DFT results

| Formula | System | Theory | Calculated minimum direct band gap [eV] |
|---|---|---|---|
| B3 BeS | under uniaxial strain of +0.5% in the [110] direction | HSE06@PBE | 6.815 |